Simulation summary

| crystal | system | method | remark | pre-reaction adsorption energy (negative = favorable) [eV] | reaction energy from separated reactants to product at the most favorable site found [eV] |
|---|---|---|---|---|---|
| SiO2 (amorphous, OH surface density 4.1/nm²) | etch step (*O)2SiF2 + H(g) → (*O)SiHF2 + *O• (H• breaking the Si-O back bond, from the Si side; once the site has reacted with 1 HF), site with one Si initially coordinated to two F (1.57, 1.58 Å) and two O (1.60, 1.61 Å), cleavage of its 1.61 Å bond, 1.45 nm² surface cell | RPBE//r²SCAN+rVV10 | not checked against measurements; one patch of a glass that a learned potential made; one site of one small amorphous model; the surface is metastable, as it has a lower form | 0.11 | 1.37 |